Calculated properties

When NaZnSc(SO4)3 in R3c is calculated with r²SCAN, the formation enthalpy is -1.97 eV/atom. When Sr3CaRe2N6 in P-3m1 is calculated with HSE06, the computed bandgap is 2.82 eV. When Ni2Cu2Zn3 in Cmmm is calculated with r²SCAN, the color coordinate L* is 81, the colour parameter a* is 2, the b* coordinate in CIELAB colour space is 7 and the C* value in CIELAB color space is 7. When CaFePuO6 in P-31c is calculated with r2SCAN+U, the electron density-of-states effective mass is 5.5 m0, the NC (300 K) is 3.3e+20 cm^-3, the spacing of the two lowest conduction bands in the spin channel of the CBM is 0.00 eV, the absolute energy difference between the majority- and minority-spin conduction band edges is 0.17 eV, the hole effective mass is 8.7 m0 and the mdh* is 9.9 m0.